First-principles data

NH4CrCl3 (P21/c); r²SCAN+rVV10; energy of formation -1.0 eV per atom
TaCoSi<sub>2</sub> (P4/nmm, #129); r²SCAN; energy of formation -0.4 eV per atom
BiGaO3 (Pm); optB86b-vdW; energy of formation -1.7 eV per atom
Hf<sub>9</sub>Zr<sub>5</sub>Ge<sub>2</sub>O<sub>32</sub> (P-42m, #111); HSE06; energy of formation -3.4 eV per atom
Ga2MoO5 (P21/c); r²SCAN; energy of formation -2.1 eV per atom
InC (Pma2); r²SCAN+rVV10; energy of formation 0.0 eV per atom
Ni3ZrO5 (P-1); r²SCAN+U; energy of formation -2.1 eV per atom
BiGaO<sub>2</sub> (P-1, #2); r²SCAN+rVV10; energy of formation -1.5 eV per atom
Ta3Ru4 (P-1), no spin; r²SCAN; energy of formation -0.4 eV per atom
WC-type TaAs; PBEsol; energy of formation -0.6 eV per atom
Ti<sub>2</sub>SnO<sub>4</sub> (P2<sub>1</sub>, #4); r²SCAN+U+rVV10; energy of formation -2.8 eV per atom
BiScSe<sub>3</sub> (Pnma, #62); r²SCAN+rVV10; energy of formation -1.2 eV per atom